Simulation summary

We ran PET-OMAD-S (machine-learned potential) on cubic In4Te3N in Pm-3m and found that its volume per atom is 25.8 Å³/atom.
When rhombohedral SrAlGaB2O7 in R3 is calculated with r2SCAN0, the calculated bandgap is 7.22 eV.
When cubic FeNi3S4 (iron nickel sulfide) in P-43m is calculated with r²SCAN (remark: doubtful), the volume per atom is 17.1 Å³/atom.
When tetragonal Sb (antimony) in I4/mmm is calculated with mBEEF, the electronic density of states near the Fermi level (within about 0.2 eV) is 0.634 states/eV per atom and the average band velocity magnitude at E_F is 14.88 10⁵ m/s.
When tetragonal ZnCd2HgS4 (zinc cadmium mercury sulfide) in P-42m is calculated with WC, the polycrystalline transverse sound velocity is 1.907 km s⁻¹ and the Θ_D (elastic) is 223.5 K.
When Cu3BiSe4 in P-43m is calculated with PBEsol (remark: without LO-TO splitting), the highest phonon wavenumber at q = 0 (without LO–TO splitting) is 200 1/cm.
When orthorhombic Si3CSn2 in Imm2 ((100) biaxial strain, ε_∥ = +1.5%, ε_⊥ = 0) is calculated with PET-OMAD-S (machine-learned potential) (remark: without LO-TO splitting), the highest phonon wavenumber at q = 0 (without LO–TO splitting) is 515 1/cm.
We ran HSE06 on rhombohedral MgCdHg3S5 (magnesium cadmium mercury sulfide) in R3m ((10-10) biaxial strain, ε_∥ = -4.5%, ε_⊥ = 0) and found that its calculated bandgap is 1.23 eV.